DFT results

## the reaction RhO(CH2CHCHCH2)* → Rh(CH2CHCHCH2)* + O* on Rh(100)
rev-vdW-DF2 results
Rh–O distance in the transition state, breaking bond: 2.48 Å
magnitude of the TS imaginary frequency with the slab atoms held fixed: 89 cm^-1
q_ads(TS), net Bader charge: -0.75 e
ΔZPE‡ (forward): 0.00 eV